Task: estimate the r2SCAN result for tetragonal Hg1 Se2 Zn1 (I-42d).
Answer: E_form -0.55 eV/atom

Task: estimate the r2SCAN+rVV10 result for tetragonal Mn1 O8 P1 Tb2 (I-4m2).
Answer: E_form -3.03 eV/atom

Q: What does r2SCAN give for monoclinic Al2 Li1 Mg4 Na3 O24 P6 (Cc)?
A: The E_form is -2.72 eV/atom.

Q: What does r2SCAN give for In2GaAlSe4 (P3m1)?
A: The E_form is -0.70 eV/atom.

Q: What does r2SCAN give for Ni3PtSi4 (P21/m)?
A: The E_form is -0.53 eV/atom.

Task: estimate the HSE06 result for orthorhombic O4 Se1 Te1 (Pnma).
Answer: E_form -0.80 eV/atom

Task: estimate the r2SCANh result for rhombohedral Cu1 Sb2 Te4 Tl1 (R3m).
Answer: E_form -0.17 eV/atom

Task: estimate the r2SCAN result for rhombohedral B2 N1 Zr2 (R-3m).
Answer: E_form -1.37 eV/atom

Q: What does r2SCAN+U give for tetragonal Mo1 Nb1 O4 (P-42_1m)?
A: The E_form is -2.60 eV/atom.

Task: estimate the r2SCAN+rVV10 result for orthorhombic S5 Sb4 Se1 (Pmn2_1).
Answer: E_form -0.31 eV/atom

Q: What does r2SCAN give for NiAl4 (Imma)?
A: The E_form is -0.30 eV/atom.

Task: estimate the r2SCAN+rVV10 result for orthorhombic Ba2 In1 Sb1 Se5 (Cmc2_1).
Answer: E_form -1.40 eV/atom

Task: estimate the r2SCAN result for orthorhombic Cu4 Mg1 Nb2 Te8 (C222).
Answer: E_form -0.41 eV/atom

Q: What does PBE0 give for TlEr2TaW2O12 (C2/c)?
A: The E_form is -2.72 eV/atom.

Q: What does r2SCAN give for tetragonal In1 Ir2 Sb1 Ta2 (I-42d)?
A: The E_form is -0.56 eV/atom.

Q: What does r2SCAN+rVV10 give for cubic Ag3 P1 (I-43d) (non-spin-polarized)?
A: The E_form is 0.10 eV/atom.

Q: What does r2SCAN give for Ca3Mg6Ge2Si3 (P63/m)?
A: The E_form is -0.42 eV/atom.

Q: What does r2SCAN give for tetragonal Al1 Nb1 O6 Ti1 (P4_2nm)?
A: The E_form is -3.13 eV/atom.

Q: What does r2SCAN give for TlLaMo2O8 (I-4)?
A: The E_form is -2.43 eV/atom.

Task: estimate the r2SCAN result for monoclinic Cu1 S2 Tb1 (P2_1/c).
Answer: E_form -1.62 eV/atom

Task: estimate the r2SCAN+rVV10 result for rhombohedral Ge3 Pt4 Sn1 Te4 (R3).
Answer: E_form -0.49 eV/atom

Q: What does r2SCAN+rVV10 give for orthorhombic Pb1 Se4 (P2_12_12_1)?
A: The E_form is -0.23 eV/atom.

Q: What does r2SCAN+U give for hexagonal B1 O3 W1 (P6_322)?
A: The E_form is -2.11 eV/atom.

Q: What does r2SCAN+rVV10 give for hexagonal S2 Ta1 Tl1 (P-6m2)?
A: The E_form is -1.00 eV/atom.